DFT results

When niobium nitride (Nb3N) in C2/m is calculated with r2SCAN meta-GGA, the magnetic moment is 0.00 μB per atom.
We ran r2SCAN+U on RbLiFe2O4 in R3 and found that its magnetic moment is 0.00 μB per atom.
When intermetallic TcMn2Os in P4/mmm is calculated with r2SCAN meta-GGA, the bulk modulus is 213 GPa.
We ran r2SCAN+U on niobium molybdenum oxide (Nb3MoO8) in Cm and found that its computed least direct gap is 0.38 eV.
When Mg5P2Te2 in P42/nmc is calculated with r2SCAN+rVV10, the density is 3.03 g/cm³, the energy above competing phases is 50 meV/atom and the cohesive energy is 3.21 eV/atom.
We ran r2SCAN meta-GGA on ScHfSi in I4/mmm and found that its largest atomic moment is 0.14 μB, its magnetisation is 0.07 T, its size of the spin polarisation at Fermi level is 3 % and its lead of parallel spins over the best other order is 6 meV per magnetic atom.
When the (011) surface of Y3BO3N2 in Pmmm is calculated with r2SCAN meta-GGA (remark: may be polar), the surface energy is 1.25 J/m².
We ran r2SCAN meta-GGA on SrCuO in Cmcm and found that its density is 5.85 g/cm³, its energy above competing phases is 115 meV/atom, its cohesive energy is 4.71 eV/atom and its states at Fermi level is 0.11 per eV per atom.
When Al12ScNi7Be2Na2O36 in P1 is calculated with r2SCAN meta-GGA (remark: the magnetic order is undecided), the magnetic moment is 0.02 μB per atom.
We ran r2SCAN meta-GGA on manganese iron silicide (MnFeSi5) in Pm and found that its density is 4.54 g/cm³, its energy above competing phases is 71 meV/atom, its cohesive energy is 4.61 eV/atom and its states at Fermi level is 0.30 per eV per atom.
We ran HSE06 hybrid DFT on RuIn2SbO8 in P2/c and found that its computed band gap is 2.42 eV.
When magnesium chromium silicide (MgCrSi) in P4/nmm is calculated with r2SCAN meta-GGA, the shear modulus is 50 GPa and the Young's modulus is 124 GPa.